## yttrium molybdate (Pba2, orthorhombic), (100) facet, terminated by O (out of 4 O), with O, half a layer of Y2Mo2O2, 3 O (out of 4 O) and O beneath, from the bulk band edges
HSE06 hybrid DFT results
ionization potential: 8.59 eV

## CdZnTeSe (R3m), (01-18) surface, ending in ZnTe over CdSe, from the bulk band edges
r²SCAN+rVV10 results
ionization potential: 5.49 eV

## barium acetylide (C2/c, monoclinic), (31-1) facet, BaC2-terminated, with BaC2 beneath, from the bulk band edges
HSE06 hybrid DFT results
ionization potential: 5.26 eV

## ordered Cd0.5Zn0.5SiAs2 (I-4, tetragonal), (001) facet, terminated by half a layer of CdSi, with 2 As beneath, from the bulk band edges
r2SCAN meta-GGA results
ionization potential: 4.66 eV

## SrO2 (Pnma), (010) surface, ending in SrO2 over SrO2, from the bulk band edges
r2SCAN meta-GGA results
ionization potential: 3.96 eV

## tin(IV) sulfide (Fd-3m, cubic), (111) facet, terminated by half a layer of Sn, with 4 S beneath, from the bulk band edges
HSE06 hybrid DFT results
ionization potential: 6.74 eV
measured: SnS2 (P-3m1): ionisation energy 6.44 eV (single crystal, 300 K, slight surface contamination, possible band bending, XPS)

## InSb2S4F (C2/m, monoclinic), (20-1) facet, S-terminated, with Sb beneath, from the bulk band edges
r²SCAN+rVV10 results
ionization potential: 5.43 eV

## Ba3HfSn2O9 (P-3m1), (01-11) surface, ending in HfSn2O6 over Ba3O3, from the bulk band edges
HSE06 hybrid DFT results
ionization potential: 6.68 eV

## ordered Mg0.5Cd0.5Te (Pm, monoclinic), (101) facet, terminated by CdTe (out of MgCdTe2), with MgCdTe2 beneath, from the bulk band edges
r²SCAN+rVV10 results
ionization potential: 5.08 eV

## stannite-type copper cobalt tin selenide, (112) facet, terminated by 2.5 Se (out of 3 Se), with Se beneath, from the bulk band edges
HSE06 hybrid DFT results
ionization potential: 6.26 eV

## Zn4Te3Se (P-43m), (100) surface, ending in half a plane of Zn over TeSe, from the bulk band edges
r²SCAN+rVV10 results
ionization potential: 5.27 eV

## LiDyP4O12 (C2/c), (001) surface, ending in O over 2 O, from the bulk band edges
r2SCAN meta-GGA results
remark: 4f levels left out
ionization potential: 8.24 eV

## MoDyO4Cl (C2/m, monoclinic), (110) facet, Cl-terminated, with O beneath, from the bulk band edges
HSE06 hybrid DFT results
remark: 4f levels left out
ionization potential: 9.25 eV

## lithium calcium indium germanide LiCa2InGe2 (Pnma, orthorhombic), (101) facet, Li-terminated, with LiGe beneath, from the bulk band edges
r2SCAN meta-GGA results
ionization potential: 2.82 eV

## dipotassium trisulfide (Cmc2_1, orthorhombic), (010) facet, S-terminated, with 2 S beneath, from the bulk band edges
HSE06 hybrid DFT results
ionization potential: 5.30 eV

## larnite (C2S), (010) facet, terminated by half a layer of Ca2O2, with CaO2, Si, 2 O, Si, CaO2 and Ca2O2 beneath, from the bulk band edges
HSE06 hybrid DFT results
ionization potential: 5.78 eV

## BaSc2Se4O12 (P-1, triclinic), (001) facet, terminated by half a layer of BaSc, with 2 O beneath, from the bulk band edges
r2SCAN meta-GGA results
ionization potential: 5.86 eV

## BaGaBO3F2 (P6_3/m, hexagonal), (10-10) facet, terminated by half a layer of Ba, with O beneath, from the bulk band edges
r2SCAN meta-GGA results
ionization potential: 6.43 eV

## CoCa2TeO6 (P2_1/c, monoclinic), (010) facet, O-terminated, with O beneath, from the bulk band edges
r²SCAN+U results
ionization potential: 6.73 eV

## AgSrSF (P4/nmm, tetragonal), (102) facet, AgF-terminated, with S beneath, from the bulk band edges
HSE06 hybrid DFT results
ionization potential: 5.07 eV

## cesium bismuth niobium oxide CsBiNb2O7 (Pmc2_1, orthorhombic), (210) facet, terminated by half a layer of O, with NbO2 beneath, from the bulk band edges
HSE06 hybrid DFT results
ionization potential: 8.01 eV

## neodymium phosphide NdP5 (P2_1/m, monoclinic), (110) facet, P-terminated, with P and P beneath, from the bulk band edges
HSE06 hybrid DFT results
remark: 4f levels left out
ionization potential: 5.41 eV

## La3AgSnS7 (P63), (11-20) surface, ending in La over S, from the bulk band edges
r2SCAN meta-GGA results
ionization potential: 4.52 eV

## Ge2SeS3 (Cm), (20-1) surface, ending in S over S and 2 Ge, from the bulk band edges
HSE06 hybrid DFT results
ionization potential: 6.99 eV

## Ca3BN3 (P4/mmm, tetragonal), (100) facet, terminated by half a layer of Ca2N, with CaBN2 beneath, from the bulk band edges
r2SCAN meta-GGA results
remark: The ionisation energy lies outside the usual range, so it may be wrong
ionization potential: 1.73 eV

## calcium molybdenum oxide CaMo2O4 (Fd-3m, cubic), (311) facet, terminated by O (out of 3 O), with Mo beneath, from the bulk band edges
r²SCAN+U results
ionization potential: 4.61 eV

## Ca4NiO6 (R-3c), (11-20) surface, ending in 2 Ca over 2 O, from the bulk band edges
r²SCAN+U results
ionization potential: 4.50 eV

## ordered Hf0.5Ti0.5O2 (Cmmm, orthorhombic), (100) facet, O-terminated, with HfTiO2 beneath, from the bulk band edges
HSE06 hybrid DFT results
ionization potential: 8.70 eV

## Cu2CdSiSe2S2 (C2), (201) surface, ending in Cu over Se, from the bulk band edges
r2SCAN meta-GGA results
ionization potential: 5.16 eV

## Sr2PtIrO6 (C2/m), (100) surface, ending in Sr over O, from the bulk band edges
HSE06 hybrid DFT results
remark: The ionisation energy lies outside the usual range, so it may be wrong
ionization potential: 1.62 eV

## DySBr (Pmmn, orthorhombic), (013) facet, Br-terminated, with Dy, Br, 2 S, Dy and Br beneath, from the bulk band edges
HSE06 hybrid DFT results
remark: 4f levels left out
ionization potential: 7.30 eV

## CaBa2SeO6 (Fm-3m, cubic), (111) facet, terminated by half a layer of Ca, with Ba beneath, from the bulk band edges
r2SCAN meta-GGA results
ionization potential: 3.09 eV